First-principles data

trigonal CsFeInH₆ (cesium iron indium hydride) [P312]
functional: r²SCAN
mean atoms-in-molecules (AIM) charge on Cs: 0.82 e
mean atoms-in-molecules (AIM) charge on Fe: 0.43 e
mean atoms-in-molecules (AIM) charge on In: 1.18 e
mean atoms-in-molecules (AIM) charge on H: -0.41 e

orthorhombic CaCo₅P₃ (calcium cobalt phosphide) [Cmcm]
functional: r²SCAN
mean atoms-in-molecules (AIM) charge on Ca: 1.42 e
mean atoms-in-molecules (AIM) charge on Co: 0.11 e
mean atoms-in-molecules (AIM) charge on P: -0.65 e

monoclinic CsKSb₂O₄ [C2]
functional: r²SCAN
mean atoms-in-molecules (AIM) charge on Cs: 0.83 e
mean atoms-in-molecules (AIM) charge on K: 0.87 e
mean atoms-in-molecules (AIM) charge on Sb: 1.80 e
mean atoms-in-molecules (AIM) charge on O: -1.33 e

tetragonal intermetallic TaCuZn [I4mm]
functional: r²SCAN
mean atoms-in-molecules (AIM) charge on Ta: 0.65 e
mean atoms-in-molecules (AIM) charge on Cu: -0.46 e
mean atoms-in-molecules (AIM) charge on Zn: -0.19 e

orthorhombic Ge₂(BF₄)F₃ [Pnma]
functional: r2SCAN+rVV10
mean atoms-in-molecules (AIM) charge on Ge: 1.59 e
mean atoms-in-molecules (AIM) charge on B: 2.52 e
mean atoms-in-molecules (AIM) charge on F: -0.81 e

triclinic C₁₄H₁₆AuS₆ [P1̄]
functional: r2SCAN+rVV10
mean atoms-in-molecules (AIM) charge on Au: 0.42 e
mean atoms-in-molecules (AIM) charge on C: -0.10 e
mean atoms-in-molecules (AIM) charge on H: 0.02 e
mean atoms-in-molecules (AIM) charge on S: 0.10 e

trigonal YCuZnAs₂ (yttrium copper zinc arsenide) [P3m1]
functional: r²SCAN
mean atoms-in-molecules (AIM) charge on Y: 1.80 e
mean atoms-in-molecules (AIM) charge on Cu: 0.18 e
mean atoms-in-molecules (AIM) charge on Zn: 0.59 e
mean atoms-in-molecules (AIM) charge on As: -1.29 e

tetragonal intermetallic NbCuZn [I4mm]
functional: r²SCAN
mean atoms-in-molecules (AIM) charge on Nb: 0.67 e
mean atoms-in-molecules (AIM) charge on Cu: -0.46 e
mean atoms-in-molecules (AIM) charge on Zn: -0.20 e